SnIn3Cu8 (space group Cm, No. 8)
functional: HSE12
DOS within ~0.4 eV of E_F: 0.140 states/eV per atom

AlTi4N3 MAX phase, Ni-on-Ti substitution (6-fold site), 12.5% Ni-doped
functional: r2SCAN
a-axis lattice constant: 2.981 Å
cell length c: 23.40 Å
volumetric strain based on volume per atom: 0.433 %

Au2Nb5 (space group I4/mmm, No. 139), neutral O interstitial defect, 35-atom supercell
functional: r2SCAN
maximum change in position of a host atom: 0.338 Å

scheelite-type SrMoO4 (space group I41/a), Ta substituting for Mo, 1 in 4
functional: HSE06
cell spin magnetic moment: 1 μ_B

HgNaSe(010) surface (space group C2/m, No. 12), 8.0 Å thick layer
functional: HSE06
CBM depth below vacuum: 2.76 eV

Sr2FeTaO6 (space group P21/c), (010) surface, 5.6 Å film
functional: r2SCAN
remark: not the ground state
magnetic moment per atom: 0.50 μ_B/atom

Au2Cs3I (space group P4/mmm, No. 123), neutral Au vacancy, 24-atom simulation cell, with respect to the elemental phases
functional: PBEsol
formation energy: 0.26 eV

Al2MoTi3 (space group P-3m1, No. 164), neutral Al vacancy, 54-atom simulation cell, with respect to the elemental phases
functional: PET-MAD-S 1.6 (machine-learned potential)
formation energy: 2.34 eV